Simulation summary

Within r2SCAN+rVV10, monolayer MoSSe (S side down) contacted by Ti (0001) (remark: the sheet didn't stay whole) is found to have a work per unit area to rigidly separate the interface of 2.92 J/m2, an interlayer distance of 1.87 Å, a work function Φ of the contact of 4.66 eV and a vacuum-level shift ΔE_vac upon sheet adsorption of -0.384 eV.

monolayer WSe2 contacted by Pt (111) was studied in r2SCAN+rVV10, where its work per unit area to rigidly separate the interface equals 0.931 J/m2, its interlayer distance equals 2.63 Å, its work function Φ of the contact equals 5.86 eV and its vacuum-level shift ΔE_vac upon sheet adsorption equals -1.20 eV.

monolayer GaTe contacted by Sc (0001) was studied in r2SCAN+rVV10 (remark: the sheet didn't stay whole), where its work per unit area to rigidly separate the interface equals 2.86 J/m2, its interlayer distance equals 2.32 Å, its work function Φ of the contact equals 3.52 eV and its vacuum-level shift ΔE_vac upon sheet adsorption equals 0.911 eV.

monolayer Sb2Te3 contacted by Pt (111) was studied in r2SCAN+rVV10, where its work per unit area to rigidly separate the interface equals 1.69 J/m2, its interlayer distance equals 2.29 Å, its work function Φ of the contact equals 5.82 eV and its vacuum-level shift ΔE_vac upon sheet adsorption equals -1.19 eV.

Within r2SCAN+rVV10, monolayer WSSe (S side down) contacted by NbSe2 is found to have a work per unit area to rigidly separate the interface of 0.303 J/m2, an interlayer distance of 3.34 Å, a work function Φ of the contact of 5.75 eV and a vacuum-level shift ΔE_vac upon sheet adsorption of -0.971 eV.

Within r2SCAN+rVV10, monolayer ZrS2 contacted by TiS2 is found to have a work per unit area to rigidly separate the interface of 0.245 J/m2, an interlayer distance of 3.25 Å, a work function Φ of the contact of 5.99 eV and a vacuum-level shift ΔE_vac upon sheet adsorption of -0.0585 eV.

monolayer WSSe (S side down) contacted by NbS2 was studied in r2SCAN+rVV10, where its work per unit area to rigidly separate the interface equals 0.322 J/m2, its interlayer distance equals 3.21 Å, its work function Φ of the contact equals 6.30 eV and its vacuum-level shift ΔE_vac upon sheet adsorption equals -1.20 eV.

monolayer Bi2Te3 contacted by TaSe2 was studied in r2SCAN+rVV10, where its work per unit area to rigidly separate the interface equals 0.272 J/m2, its interlayer distance equals 3.42 Å, its work function Φ of the contact equals 5.62 eV and its vacuum-level shift ΔE_vac upon sheet adsorption equals -0.273 eV.